DFT results

compound; space group; functional; average volume per atom [Å^3/atom]
SrB6; Pm-3m; PBE; 10.6